Computed values

Calculations on an O vacancy with added H and OH near the interface of amorphous SiO2 on amorphous InGaZnO4 (model 2) (1.7 Å into the amorphous SiO2 from interface 1) with HSE06 (remark: one site in one model; includes a wider rearrangement of the stack; a lower structure may be missing; not checked against measurements) yield a binding energy (positive if bound) relative to a free H atom and a free OH radical (Fermi level at the VBM of amorphous InGaZnO4) of 3.46 eV and a binding energy (positive if bound) relative to a free H atom and a free OH radical (Fermi level at mid-gap of amorphous InGaZnO4) of 6.09 eV.